| Crystal | Case | Method | Remark | Result |
|---|---|---|---|---|
| amorphous HfO2 with 6.7×10¹⁴ OH/cm² | reaction O-H* + HfCpCl3 → O-Hf(C5H5)Cl2* + HCl (HfCpCl3 = trichloro(cyclopentadienyl)hafnium) at a full inhibitor layer of acetylacetone (enol) (bound by Hacac + OH* → C5H7O2* + H2O; 3.3 per nm²), 1.19 nm² cell | HSE06-D3(BJ)//r2SCAN+rVV10 | not checked against measurements; a surface atom is drawn up, over an unknown barrier; an unconfirmed saddle; one patch of a glass that a learned potential made | transition-state level, with the zero of energy at the separated reactants 1.53 eV; E_TS(inhibited) − E_TS(uninhibited), each at its best site 2.94 eV |
| bare TiN(100) | reaction Mo(CO)6 → Mo(CO)5* + CO* at a full inhibitor layer of hexafluoroacetylacetone (enol) (bound by Hhfac → C5HO2F6* + ½ H2; 2.8 per nm²), 1.78 nm² cell | rev-vdW-DF2//r2SCAN+rVV10 | not checked against measurements; from a constrained structure, not a true saddle | transition-state level, with the zero of energy at the separated reactants 4.95 eV; E_TS(inhibited) − E_TS(uninhibited), each at its best site 5.52 eV |
| bare W(110) | reaction HfCp2Me2 → Hf(C5H5)2Me* + Me* (HfCp2Me2 = bis(cyclopentadienyl)dimethylhafnium) at a full inhibitor layer of aniline (bound by aniline → C6H6N* + ½ H2; 2.7 per nm²), 1.48 nm² cell | optB88-vdW//r2SCAN+rVV10 | not checked against measurements; from a constrained structure, not a true saddle; its electronic state is in doubt | transition-state level, with the zero of energy at the separated reactants 2.34 eV; activation energy E_a referenced to the adsorbed state 3.30 eV |